At the r2SCAN level, tetragonal Al<sub>7</sub>PdSr<sub>2</sub> (P-4m2, no. 115) shows a minimum Al–Al interatomic distance of 2.59 Å, a Pd–Al nearest-neighbor distance of 2.59 Å and a Sr–Al nearest-neighbor distance of 3.35 Å.
At the r2SCAN+rVV10 level, C12H12Cl2N2O3 (P-1) shows a H–N nearest-neighbor distance of 1.03 Å, a C–H nearest-neighbor distance of 1.08 Å, a C–O nearest-neighbor distance of 1.21 Å, a minimum N–N interatomic distance of 1.29 Å, a C–N nearest-neighbor distance of 1.32 Å and a minimum C–C interatomic distance of 1.38 Å.
According to r2SCAN, monoclinic GaNi<sub>6</sub>Y<sub>2</sub> (C2/m, no. 12) has a Ni–Ga nearest-neighbor distance of 2.39 Å, a minimum Ni–Ni interatomic distance of 2.40 Å and an Y–Ni nearest-neighbor distance of 2.75 Å.
According to r2SCAN, Y2Al3Sn (Pmm2) has a minimum Al–Al interatomic distance of 2.49 Å, an Al–Sn nearest-neighbor distance of 2.61 Å and an Y–Al nearest-neighbor distance of 3.17 Å.
At the r2SCAN level, tetragonal BeZnF<sub>4</sub> (I-4, no. 82) shows a Be–F nearest-neighbor distance of 1.55 Å and a Zn–F nearest-neighbor distance of 1.90 Å.
At the r2SCAN+rVV10 level, monoclinic UCe<sub>2</sub>Cs<sub>3</sub>S<sub>6</sub> (C2/m, no. 12) shows a U–S nearest-neighbor distance of 2.85 Å, a Ce–S nearest-neighbor distance of 2.88 Å and a Cs–S nearest-neighbor distance of 3.50 Å.
At the r2SCAN level, monoclinic Pd<sub>2</sub>RuLa<sub>6</sub> (P2<sub>1</sub>/c, no. 14) shows a La–Ru nearest-neighbor distance of 2.77 Å and a La–Pd nearest-neighbor distance of 2.97 Å.
According to r2SCAN, rhombohedral SnK<sub>6</sub>F<sub>12</sub> (R-3, no. 148) has a Sn–F nearest-neighbor distance of 1.98 Å, a minimum F–F interatomic distance of 2.36 Å and a K–F nearest-neighbor distance of 2.57 Å.
According to r2SCAN, LuAuSi (P-6m2) has an Au–Si nearest-neighbor distance of 2.52 Å, a Lu–Si nearest-neighbor distance of 2.90 Å and a Lu–Au nearest-neighbor distance of 2.93 Å.
At the r2SCAN level, tetragonal CuPd<sub>9</sub>Y<sub>2</sub> (P4/mmm, no. 123) shows a Pd–Cu nearest-neighbor distance of 2.71 Å, a minimum Pd–Pd interatomic distance of 2.71 Å and an Y–Pd nearest-neighbor distance of 2.87 Å.
At the r2SCAN level, tetragonal Al<sub>4</sub>Pd<sub>3</sub>Sr<sub>2</sub>Si (P-4m2, no. 115) shows a Pd–Al nearest-neighbor distance of 2.55 Å, an Al–Si nearest-neighbor distance of 2.58 Å and a Sr–Al nearest-neighbor distance of 3.31 Å.
According to r2SCAN+rVV10, rhombohedral AgBa<sub>2</sub>N (R3m, no. 160) has a Ba–N nearest-neighbor distance of 2.74 Å and a Ba–Ag nearest-neighbor distance of 3.46 Å.
According to r2SCAN+rVV10, Rb4Pm3HoS8 (R-3m) has a Ho–S nearest-neighbor distance of 2.77 Å, a Pm–S nearest-neighbor distance of 2.83 Å and a Rb–S nearest-neighbor distance of 3.30 Å.
According to r2SCAN, tetragonal ordered TiCoNiGa<sub>0.5</sub>Al<sub>0.5</sub> (P-4m2, no. 115) has a Ni–Al nearest-neighbor distance of 2.53 Å, a Ti–Co nearest-neighbor distance of 2.53 Å, a Ti–Ni nearest-neighbor distance of 2.53 Å and a Co–Ga nearest-neighbor distance of 2.54 Å.
According to r2SCAN, LaPd2Pt3 (P6/mmm) has a minimum Pt–Pt interatomic distance of 2.68 Å, a Pd–Pt nearest-neighbor distance of 2.71 Å and a La–Pd nearest-neighbor distance of 3.10 Å.
According to r2SCAN, tetragonal SnInCa<sub>2</sub> (P4/mmm, no. 123) has a Ca–In nearest-neighbor distance of 3.36 Å and a Ca–Sn nearest-neighbor distance of 3.36 Å.
According to r2SCAN+rVV10, monoclinic Bi<sub>2</sub>In<sub>4</sub>Ba<sub>3</sub> (C2/m, no. 12) has a minimum In–In interatomic distance of 2.83 Å, an In–Bi nearest-neighbor distance of 3.06 Å, a Ba–In nearest-neighbor distance of 3.45 Å and a Ba–Bi nearest-neighbor distance of 3.51 Å.
According to r2SCAN, orthorhombic Pd<sub>5</sub>CoFe<sub>2</sub> (Pbam, no. 55) has a Fe–Pd nearest-neighbor distance of 2.61 Å and a Co–Pd nearest-neighbor distance of 2.64 Å.
According to r2SCAN, MnFeCoSb (F-43m) has a Fe–Sb nearest-neighbor distance of 2.57 Å, a Mn–Co nearest-neighbor distance of 2.57 Å and a Mn–Fe nearest-neighbor distance of 2.57 Å.
According to r2SCAN, orthorhombic In<sub>6</sub>Mg<sub>2</sub>Sr (Immm, no. 71) has a minimum In–In interatomic distance of 2.85 Å, a Mg–In nearest-neighbor distance of 2.99 Å and a Sr–In nearest-neighbor distance of 3.46 Å.
According to r2SCAN, monoclinic InAu<sub>6</sub>Ag<sub>3</sub> (P2<sub>1</sub>/m, no. 11) has an Au–In nearest-neighbor distance of 2.83 Å, a minimum Au–Au interatomic distance of 2.85 Å and an Ag–Au nearest-neighbor distance of 2.87 Å.
At the r2SCAN level, trigonal AuAgF<sub>6</sub> (P312, no. 149) shows an Au–F nearest-neighbor distance of 1.95 Å and an Ag–F nearest-neighbor distance of 2.27 Å.
At the r2SCAN level, ScRhGe (P-62m) shows a Rh–Ge nearest-neighbor distance of 2.51 Å and a Sc–Ge nearest-neighbor distance of 2.77 Å.
At the r2SCAN level, orthorhombic Ir<sub>6</sub>Ni<sub>5</sub>Co (Immm, no. 71) shows a Ni–Ir nearest-neighbor distance of 2.57 Å and a Co–Ir nearest-neighbor distance of 2.59 Å.
At the r2SCAN level, tetragonal CuMn<sub>4</sub>Hf<sub>5</sub> (P4/mmm, no. 123) shows a Hf–Mn nearest-neighbor distance of 2.69 Å and a Hf–Cu nearest-neighbor distance of 2.81 Å.
According to r2SCAN+rVV10, Rb6InAs3 (P21/m) has an In–As nearest-neighbor distance of 2.57 Å, a minimum Rb–Rb interatomic distance of 3.40 Å and a Rb–As nearest-neighbor distance of 3.42 Å.
At the r2SCAN level, orthorhombic HgCa<sub>2</sub>AsP (Cmc2<sub>1</sub>, no. 36) shows a Hg–P nearest-neighbor distance of 2.59 Å, a Hg–As nearest-neighbor distance of 2.78 Å and a Ca–P nearest-neighbor distance of 2.86 Å.
At the r2SCAN level, hexagonal BiSn<sub>5</sub> (P6/mmm, no. 191) shows a Sn–Bi nearest-neighbor distance of 3.09 Å and a minimum Sn–Sn interatomic distance of 3.09 Å.
According to r2SCAN+rVV10, monoclinic MnNi<sub>3</sub>Te<sub>8</sub> (C2/m, no. 12) has a Ni–Te nearest-neighbor distance of 2.57 Å and a Mn–Te nearest-neighbor distance of 2.66 Å.
According to r2SCAN, Ba2MgZn5 (P1) has a minimum Zn–Zn interatomic distance of 2.48 Å, a Mg–Zn nearest-neighbor distance of 2.82 Å and a Ba–Zn nearest-neighbor distance of 3.27 Å.
According to r2SCAN, Sc2NiPd5 (Pbam) has a Ni–Pd nearest-neighbor distance of 2.68 Å and a Sc–Pd nearest-neighbor distance of 2.72 Å.
According to r2SCAN+rVV10, monoclinic C<sub>6</sub>H<sub>5</sub>FN<sub>2</sub>O<sub>4</sub> (Pc, no. 7) has a H–O nearest-neighbor distance of 1.01 Å, a H–N nearest-neighbor distance of 1.03 Å, a C–H nearest-neighbor distance of 1.08 Å, a C–O nearest-neighbor distance of 1.22 Å, a C–F nearest-neighbor distance of 1.33 Å and a C–N nearest-neighbor distance of 1.36 Å.